Computed values

crystal	space group	method	computed band gap [eV]
ordered Ge0.5Sn0.5O	#129	r²SCAN+rVV10	0.24